| crystal | space group | method | result |
|---|---|---|---|
| AlFeLa2O6 | P4/mmm, #123 | CHGNet 0.3.0 (machine-learned potential) | shear modulus (VRH average) 80.09 GPa; Hill Young's modulus EH 208.1 GPa; elastic constant C11 280.4 GPa; elastic constant C12 127.8 GPa; elastic constant C13 120.2 GPa; elastic constant C33 260.8 GPa |
| InGaS3 | P63/mmc | SevenNet-0 (machine-learned potential) | shear modulus (VRH average) 17.71 GPa; Hill Young's modulus EH 48.89 GPa; elastic constant C11 89.00 GPa; elastic constant C12 70.38 GPa; elastic constant C13 50.64 GPa; elastic constant C33 92.87 GPa |
| Al5GaPAs5 | Cm, #8 | GFN1-xTB (tight binding) | shear modulus (VRH average) 29.95 GPa; Hill Young's modulus EH 78.00 GPa; Poisson's ratio (Voigt–Reuss–Hill average) 0.302; theoretical Vickers hardness (Hv, empirical model) 4.523 GPa; longitudinal sound velocity vl (polycrystalline) 5.237 km/s; aggregate shear-wave velocity VS 2.789 km/s |
| HgCd3STe3 | Imm2, #44 | Stillinger-Weber (force field) | shear modulus (VRH average) 21.27 GPa; Hill Young's modulus EH 55.39 GPa; highest Gamma-point phonon wavenumber of the calculated cell 330.5 cm^-1; energy relative to the R3m ordering 0.133 meV/atom; Poisson's ratio (Voigt–Reuss–Hill average) 0.302; longitudinal sound velocity vl (polycrystalline) 3.455 km/s |